near-interface Si dangling bond with three C back-bonds at Al2O3/4H-SiC(0001), 0.8 Å into the 4H-SiC from interface 1, the Si face, (0001), of 4H-SiC against Al2O3, total charge 0, reaction: Si• + NH3 → Si-NH2 + H by r2SCAN (remark: one path at one site in one model; an end point may not be fully relaxed; the path dips below its start; not checked against measurements) → energy of the initial state with respect to the neutral dangling bond plus free NH3 0.21 eV